Computed values

formula & space group & case & lab value & theory & remark & result \\
\hline
PtPd & P63/mmc & - & - & r2SCAN meta-GGA & - & average DOS within approximately ±0.2 eV of the Fermi level 1.788 states/eV per atom; average Fermi velocity 3.092 10⁵ m/s; ħω_p (directional average) 6.422 eV; ω$_p$ (basal plane) 7.102 eV; ħω_p,c 4.783 eV; ⟨ρλ⟩ (orientational average) 5.034 10⁻¹⁶ Ω m² \\
La$_2$Sc$_2$Si$_2$N & I4/mmm & - & - & rSCAN & - & average DOS within approximately ±0.2 eV of the Fermi level 0.831 states/eV per atom \\
CoAlSi & F$\bar{4}$3m & - & - & DFT-LDA & - & average DOS within approximately ±0.2 eV of the Fermi level 0.631 states/eV per atom; average Fermi velocity 5.698 10⁵ m/s; polycrystalline shear modulus in the Voigt-Reuss-Hill approximation 61.17 GPa; isotropic Young's modulus in the Voigt–Reuss–Hill (VRH) scheme 163.1 GPa; c$_{11}$ 241.1 GPa; c$_{12}$ 124.6 GPa \\
platinum & Fm$\bar{3}$m & - & plasma energy 6.6 eV (300 K, infrared Drude fit) & r2SCAN meta-GGA & - & average DOS within approximately ±0.2 eV of the Fermi level 1.746 states/eV per atom; average Fermi velocity 4.386 10⁵ m/s; ħω_p (directional average) 8.862 eV; ⟨ρλ⟩ (orientational average) 3.598 10⁻¹⁶ Ω m² \\
V$_2$Ga & I4/mmm & at the lattice parameters of V$_2$Al & - & HSE06 hybrid DFT & - & average DOS within approximately ±0.2 eV of the Fermi level 0.454 states/eV per atom; average Fermi velocity 4.964 10⁵ m/s \\
Ag$_2$SnSb$_2$ & R$\bar{3}$m & - & - & rSCAN & - & average DOS within approximately ±0.2 eV of the Fermi level 0.469 states/eV per atom \\
B$_5$N$_3$Sb$_2$ & Imm2 & - & - & DFT (PBEsol) & - & average DOS within approximately ±0.2 eV of the Fermi level 0.151 states/eV per atom \\
ZnPbBi$_2$ & I$\bar{4}$2d & at the lattice parameters of ZnSnBi$_2$ & - & vdW-DF-cx & - & average DOS within approximately ±0.2 eV of the Fermi level 0.204 states/eV per atom \\
Rh$_3$Zn & P4/mmm & at the lattice parameters of Cu$_3$Zn & - & r2SCAN meta-GGA & - & average DOS within approximately ±0.2 eV of the Fermi level 0.948 states/eV per atom; average Fermi velocity 3.662 10⁵ m/s; ħω_p (directional average) 6.547 eV; ω$_p$ (basal plane) 7.093 eV; ħω_p,c 5.287 eV; ⟨ρλ⟩ (orientational average) 6.379 10⁻¹⁶ Ω m² \\
Mg2Si & P63/mmc & - & - & LDA (VWN)+SOC & - & average DOS within approximately ±0.2 eV of the Fermi level 0.417 states/eV per atom \\
Sc$_2$AgZn & Cmcm & - & - & DFT-LDA & - & average DOS within approximately ±0.2 eV of the Fermi level 0.693 states/eV per atom \\
AgLiMgO$_2$ & C2/m & at the lattice parameters of KLiMgO$_2$ & - & vdW-DF-cx & - & average DOS within approximately ±0.2 eV of the Fermi level 0.157 states/eV per atom \\
Zr$_2$CoNi & P2$_1$/m & -0.5% (001) biaxial strain & - & HSE06 hybrid DFT & - & average DOS within approximately ±0.2 eV of the Fermi level 0.632 states/eV per atom; E$_{strained}$ − E$_{unstrained}$ 0.553 meV/atom; average in-plane stress (tensile positive) -0.842 GPa \\
WPtCd & P4/nmm & +3% biaxial strain in (001), no Poisson relaxation & - & r2SCAN meta-GGA & - & average DOS within approximately ±0.2 eV of the Fermi level 0.520 states/eV per atom; E$_{strained}$ − E$_{unstrained}$ 39.52 meV/atom; average in-plane stress (tensile positive) 11.04 GPa \\
Ti2FeB6 & R-3m & - & - & SCAN & - & average DOS within approximately ±0.2 eV of the Fermi level 0.325 states/eV per atom; spin polarisation of the electronic states near the Fermi level 50.00 %; largest atomic spin magnetic moment 3.092 μ_B \\
MoPt$_2$ & I4/mmm & at the lattice parameters of TaPt$_2$ & - & r2SCAN meta-GGA & doubtful: the average over energy may be far from the value at the Fermi level itself, and can even change the other way & average DOS within approximately ±0.2 eV of the Fermi level 0.787 states/eV per atom \\